{"formula": "KRbLi2I4", "sg": "Amm2, #38", "xc": "PBEsol+D3", "calculated bandgap energy [eV]": 3.7}
{"formula": "Si2N2O", "sg": "Cmc21, #36", "case": "(100) biaxial strain, ε_∥ = +1.6%, ε_⊥ = 0", "xc": "DD-r2SCANH", "calculated bandgap energy [eV]": 7.9}